Computed values

| Formula | Method | Remark | Log10 of the desorption rate constant in s⁻¹ (200 °C) | Log10 of the desorption rate constant in s⁻¹ (300 °C) | Log10 of the desorption rate constant in s⁻¹ (400 °C) |
|---|---|---|---|---|---|
| AlH3 adsorbed on Al-terminated Ni2Al3(10-11) | detailed balance with unit sticking on rev-vdW-DF2 | this method missed its lab check on binding energies | -7.5 | -3.2 | -0.3 |